Formula  Space group  Case  Functional  Remark  Result
Al1 Ir1  No. 221  W-for-Ir substitution  r2SCAN  not checked against measurements; the ideal crystal is unstable in this method; may not be converged with the cell's size  solution energy of W relative to bulk W and bulk Ir 2.19 eV
m-hafnia  -  Zr-for-Hf substitution next to an In-for-Hf substitution, Q = +1, S = 1, ~C1  DD-PBE0 on HSE06 geometries  -  net spin magnetization summed over all Hf sites -0.05 electrons; net spin magnetization summed over all In sites 0.00 electrons; net spin magnetization summed over all O sites 2.07 electrons; net spin magnetization summed over all Zr sites -0.02 electrons
Ru1 Ti1  No. 221  Nb diffusion by exchange with a vacancy, substitutional on the Ru site, paired with a Ru vacancy, chemical potentials limited by the elemental phases or spontaneous vacancy formation, competing compounds neglected  r2SCAN  this method missed its lab check; a structure wasn't relaxed in its final electronic state; an upper bound; diffusion in real samples may be far faster  activation energy of diffusion with equilibrium vacancies, Ru-rich 7.05 eV; activation energy of diffusion with equilibrium vacancies, Ti-rich 5.35 eV
hydrolysis of the Si–F bond of Si(OH)₃-F in water  -  competing associative path, not the lowest found, 2 extra explicit waters, pure water  ωB97M-V/C-PCM//B3LYP-D4  this method missed its lab check  ΔG‡(25 °C, largest rise from reactants or any earlier minimum) 88.9 kJ mol⁻¹
reaction (CH3)2NNH2* → N(CH3)2* + NH2* on Rh(111) precovered with 2.5 Me-amd per nm²  -  1.57 nm² cell, Me-amd: N,N'-dimethylacetamidinate  RPBE//rev-vdW-DF2  the reactant is unbound in this method, so this means little  forward activation barrier from the adsorbed reactant 0.44 eV
low quartz (silicon dioxide)  -  F-for-O substitution next to a C-for-Si substitution, net magnetization 1 μB (q = 0), 0 μB (q = -1), metastable geometry for q = -1  DD-r²SCAN  it has rearranged away from the named sites  (0/1-) charge transition level above the VBM 8.43 eV; (0/1-) charge transition level below the CBM 2.15 eV
amorphous 1:3:2 indium-gallium-zinc oxide  -  O atom (of a hydroxyl; neighbours Zn at 1.91 Å (which has 4 O), Zn at 2.01 Å (4 O), Zn at 2.09 Å (5 O); H at 0.993 Å; 0.99 Å from the defect) at interstitial H (charge +1; as a hydroxyl; nearest metals Ga at 2.3 Å, Zn at 2.4 Å, Zn at 2.4 Å, Ga at 2.7 Å and Zn at 2.7 Å)  LAK ΔSCF on r²SCAN geometries  a learned potential made the glass; without the cell's charged background, about 0.2 eV higher per unit of positive charge  O 1s BE shift vs. mean O BE of the defect-free film 0.65 eV
solid Mn(hfac)2(C3H6O)2 (C3H6O has SMILES CC(C)=O)  -  molecular crystal, space group Cc, an ordered model of a disordered crystal  PBE0-D4//rev-vdW-DF2  the same calculation in rev-vdW-DF2 missed its lab check on differences between like compounds  static sublimation energy without vibrational contributions 136.1 kJ mol⁻¹; enthalpy of sublimation at 298 K 130.2 kJ mol⁻¹; D4 dispersion contribution to the static sublimation energy 128.2 kJ mol⁻¹
the aqueous conversion of [Ce(C2O4)2(H2O)5] (capped square antiprismatic, singlet, ligand bound by 4 carboxyl O) to [Ce(C2O4)2(H2O)3] (capped trigonal prismatic, singlet, ligand bound by 4 carboxyl O)  -  balanced by liquid water; ligand, in any protonation state: oxalate  ωB97M-V/SMD//B3LYP-D4 with no outer waters  not checked against measurements  standard ΔG at 25 °C 2.9 kJ mol⁻¹
amorphous ternary oxide containing indium and zinc in a mole ratio of 5 to 1  -  O atom (of a hydroxyl; neighbours In at 2.12 Å (which has 6 O), In at 2.24 Å (4 O), In at 2.50 Å (6 O); H at 1.003 Å; 1.0 Å from the defect) at interstitial H (charge -1; as a hydroxyl; nearest metals Zn at 2.4 Å, In at 2.6 Å, In at 2.9 Å, In at 3.0 Å and In at 3.0 Å)  HSE06 on r²SCAN geometries  such values missed their lab check; a learned potential made the glass; the structure isn't a minimum in HSE06; it may ionize in a larger cell; metals trap two of the electrons, and in HSE06 such forms are almost never as stable as charge +1; includes a lasting rearrangement of the glass  NQCC C_Q for ¹⁷O -4.65 MHz; EFG asymmetry parameter η 0.52
4H-silicon carbide  -  Al-for-C substitution, 4H, Al_C(h), off-center and interstitial-plus-vacancy-like, charge +4, 1 unpaired electron, [Al_C] = 1e20 cm⁻³, free-carrier scattering not included, direction-averaged value  HSE06 (partly with r²SCAN force constants) + T-matrix and Boltzmann transport  the same calculation in r2SCAN missed its lab check on dopants that give free carriers; the defect's scattering is probably a little low; leaves out scattering by the defect's spin or reorientation; rough, as its electronic state depends on the k-points  lattice thermal conductivity suppression (1 − κL/κL,0) at room temperature 74 %; Δ(1/κ) at room temperature 5.9 m K/kW
the gas-phase reaction WOCl4(NCMe) → WOCl4 + MeCN  -  NCMe: acetonitrile  ωB97M-V//PBE0-D3(BJ)  this method missed its lab check  ΔG (298 K, 1 bar) 21 kJ mol⁻¹; ΔG (500 K, 1 bar) -10 kJ mol⁻¹; ΔG (700 K, 1 bar) -39 kJ mol⁻¹
initially bare Ru(10-10), after adsorbing 13.1 I per nm²  -  0.92 nm² cell  r²SCAN+rVV10  a rebuilt layer, which a real surface needn't reach; its electronic state is in doubt; r2SCAN+rVV10's magnetism here may be an artefact  initial mean Bader charge of surface Ru later bonded to 2 added I -0.04 e; mean net atomic charge (Bader) after modification, surface Ru with 2 added I neighbours 0.06 e; pre-modification average Ru–Ru back-bond distance (bonds that remain unbroken) at surface Ru sites that bind 2 added I 2.624 Å; average length of the unbroken Ru–Ru back bonds after surface modification, for surface Ru atoms with 2 added I attached 2.648 Å
Si(110):H (1 H per top Si)  -  etch step (*Si)(*SiH)2SiH + Br2(g) → (*Si)(*SiH)2SiBr + HBr(g) (Br2 replacing H), 1.25 nm² surface cell  r²SCAN+rVV10  -  outward dipole difference per cell, μ_final − μ_initial, between the surfaces after and before the step, with any gaseous product desorbed -0.12 e Å
HF₂⁻-induced splitting of the Si–N bond of the water-solvated silicon nitride cluster Si(OH)₃-NHSiH₃  -  extra explicit waters: 6, etchant: 1 M, mechanism: associative  r²SCAN-D4/SMD//B3LYP-D4  this method missed its lab check  Gibbs free energy of the reactant complex relative to the separated reactants at 25 °C 3.7 kJ mol⁻¹; activation free energy from the separated reactants to the first transition state (Si–F bond formation) at 25 °C 46.0 kJ mol⁻¹; Gibbs free energy of the intermediate (adduct) relative to the separated reactants at 25 °C -1.5 kJ mol⁻¹; Gibbs energy of the Si–N cleavage transition state (TS2) at 25 °C measured from the reactants at infinite separation 1.1 kJ mol⁻¹; free energy of the product complex with respect to the isolated reactants at 25 °C -33.0 kJ mol⁻¹
amorphous 3:2:1 indium-gallium-zinc oxide  -  O atom (bonded to 1 In and 2 Ga at 1.83 to 2.11 Å), quenched structure 6, no defects  HSE06 on r²SCAN geometries  such values missed their lab check; a learned potential made the glass  NQCC C_Q for ¹⁷O 5.13 MHz
wurtzite GaN  P63mc  B on Ga's site next to a vacancy of Ga, in its lowest form at each charge  DD-r²SCAN  not checked against measurements  lowest principal value of the force dipole tensor at defect charge q = -1, Fermi level at the top of the valence band (positive when it dilates the crystal) -16.4 eV; median eigenvalue of Pij for q = -1 and EF = Ev (positive = lattice expansion) -11.6 eV; maximum principal elastic dipole, charge -1, EF − E_VBM = 0 (positive for expansion) -9.8 eV
hydroxylated monoclinic ZrO₂ (1̄11) facet with 4.5 μ-OH groups per nm²  -  C atom (bonded to H, N and 2 C; C-N 1.48 Å, C-C 1.53 to 1.54 Å) of intact adsorbed SiH3(NiPr2), surface coverage 0.75 nm⁻²  r²SCAN+rVV10  a bond of the surface opens  carbon–hydrogen bond length 1.09 Å; z − z(top heavy atom of the adsorbate-free surface) 2.9 Å
Ti–O bond cleavage in Ti(OH)₃-OTi(OH)₃ (a cluster model of TiO₂) by Cl⁻ in aqueous solution  -  plus 3 explicit H2O, etchant conc. 1 M, route beginning with attachment of the incoming group to the metal  LC-ωPBE-D3(BJ)/SMD//B3LYP-D4  this method missed its lab check; includes the metal's uptake of water; the metal may hold too few waters; forms with a further bridge, which can be much lower, were left out  activation free energy from the separated reactants to the first transition state (Ti–Cl bond formation) at 25 °C 45.9 kJ mol⁻¹; ΔG of the intermediate vs. separated reactants (bond intact, new ligand other than H2O on the metal, 25 °C) 20.9 kJ mol⁻¹; Gibbs energy of the Ti–O cleavage transition state (TS2) at 25 °C measured from the reactants at infinite separation 36.8 kJ mol⁻¹
reaction Cu(P(CH3)3)(acac)* → Cu(P(CH3)3)* + acac* on Al-terminated θ-CuAl2(001) precovered with 1.6 acac per nm²  -  1.83 nm² cell, acac: acetylacetonate  harmonic transition-state theory on optB88-vdW//rev-vdW-DF2  the same calculation in rev-vdW-DF2 missed its lab check on clean surfaces' barriers; the surface itself rearranges; an adsorbed state may be short-lived; it may split as it lands; the layer rearranges into a higher form than its reference, and a lower one may exist; only an estimate, as no saddle converged; may be too fast, as any rise to the separated fragments isn't counted  log10 of the forward rate constant in s⁻¹ at 200 °C 9.6; log10 of the forward rate constant in s⁻¹ at 300 °C 10.1; log10 of the forward rate constant in s⁻¹ at 400 °C 10.5
nickel monosilicide  No. 62  pair of off-center substitutional O atoms on Ni sites, isostructural with MnP, 96 atomic sites per supercell  r2SCAN  not checked against measurements; may include binding to the vacancy beside O; the two sharing one site, which wasn't tried, may be lower; only an order of magnitude, with no vibrational entropy  common logarithm of the equilibrium pair formation constant at 100 °C (pairs over the product of unbound solutes, each normalised per host atom, at infinite dilution) 22.7; common logarithm of the equilibrium pair formation constant at 400 °C (pairs over the product of unbound solutes, each normalised per host atom, at infinite dilution) 12.8
wurtzite aluminum nitride  No. 186  interstitial Au, charge state +1  r2SCAN  -  dNN(Au–N) 1.95 Å; Au–N distance to the 2nd nearest N atom 2.08 Å; dNN(Au–Al) 2.22 Å; Au–Al distance to the 2nd nearest Al atom 2.36 Å
α-aluminum oxide  No. 167  Si-for-Al substitution next to a N-for-O substitution, charge +1, spin 1/2, about C1 symmetry, nucleus: N with 1 Si at 1.80 Å and 3 Al at 1.93 to 2.16 Å, part of the defect and with the most spin  r²SCAN on HSE06 geometries  in a test radical the isotropic part was over 25% off the all-electron value  a_iso(¹⁴N) 46.8 MHz; ¹⁴N dipolar HFCC A_dip (A∥ = A_iso + 2A_dip) 38.6 MHz
bare bixbyite In2O3(111)  -  F atom (in F5W; bonded to W; F-W 1.83 Å; one of 2 alike) of reacted WF6 (split into F5W (on In and O) and F (on In)), coverage 0.56 per nm²  HSE06 ΔSCF on r²SCAN+rVV10 geometries  its lab check passed, but had no case like this; other products may be lower; less sure, as electrons probably drifted into a level that the hole pulls down  F 1s core-level binding energy (CLBE, from the surface's pre-adsorption vacuum level, aligned to one measured peak) 691.66 eV
SiH2Cl2 adsorbed on Si-terminated CoSi2(111) precovered with 2.7 Me-amd per nm²  -  1.49 nm² cell, Me-amd: N,N'-dimethylacetamidinate  rev-vdW-DF2  the layer has a lower arrangement that the search missed  maximum Cl-Si bond length within the adsorbate 2.11 Å; intramolecular Si–H bond length of the adsorbed species 1.48 Å
clean Ni(111)  -  ordered monolayer of the carboxylic acid C9H18O2 (R-COOH → RCOO* + ½ H2, R = octyl), surface density 5.5 molecules per nm², 2 in each cell  rev-vdW-DF2  not checked against measurements; uncertain by about 0.2 μB  spin moment of the ferromagnetic slab after coating minus that before 0.2 μB per molecule
boron nitride  -  primary knock-on boron atom, hexagonal BN structure, atom with 3 N neighbours, 192 atoms at 0 K, lattice from r2SCAN+rVV10, recoil direction [0.37 -1 0.63 0.62] (58° from a bond), passing 0.6 Å from the N atom 4.1 Å along the path  r²SCAN molecular dynamics  not checked against measurements; run without spin, though a magnetic state lies lower  stored energy of the relaxed damage for a recoil energy of 39.1 eV 15.92 eV
cobalt aluminide  No. 221  uniaxial strain εzz, z ⊥ (111), εxx = εyy = εxy = 0  r2SCAN  run without spin, though a magnetic state lies lower at the highest stress  bond distance r_Co–Al (bond with the largest elongation, ε_tensile = 33%) 3.248 Å; bond distance r_Co–Al (bond with the largest elongation, ε_tensile = 36%) 3.321 Å
elementary step Si₃H₈(ads) → SiH₃SiH₂SiH₂(ads) + H(ads) on CH₂CHCH₂-precovered (2.9 nm⁻²) δ-Ni₂Si(100) with Ni termination, indexed in the b < a < c setting  -  surface cell area 1.05 nm²  RPBE//rev-vdW-DF2  the layer rearranges into a higher form than its reference, and a lower one may exist; an adsorbate has partly split  reverse activation energy relative to the separately adsorbed products 0.43 eV
SiH3SiHSiH3 adsorbed on Co/Si-terminated CoSi(100) precovered with 2.6 acac per nm²  -  1.56 nm² cell, acac: acetylacetonate  rev-vdW-DF2  this method missed its lab check on clean surfaces; the clean surface's cell may differ in width  change in E_ads with respect to the pristine surface (positive = less strongly bound) 2.21 eV
loss of F⁻ from WOF₄(AsH₃) on gas-phase electron attachment to leave neutral WOF₃(AsH₃)  -  -  CCSD(T)//ωB97X-D3(BJ)  not checked against measurements; some of this molecule's thresholds have a large triples correction  reaction threshold energy from thermochemistry at 0 K 1.78 eV
ordered Hf₀.₅Zr₀.₅O₂  No. 7  O vacancy next to a W-for-Hf substitution, polar orthorhombic phase, Hf and Zr in alternate (001) planes, charge -1, spin 1/2, on the O site with 1 Hf and 2 Zr at a mean 2.11 Å, about C1 symmetry, nucleus: O with 1 Hf at 2.06 Å, 1 W at 2.06 Å and 1 Zr at 2.26 Å, 2.06 Å from the atom with the most spin  PBEsol on HSE06 geometries  this charge is never the stable one; the ground state is unsure  a_iso(¹⁷O) -1.71 MHz; anisotropic ¹⁷O hyperfine coupling constant b (A∥ = a + 2b) -6.80 MHz; site spin magnetisation (Voronoi-cell integration) 0.062 electrons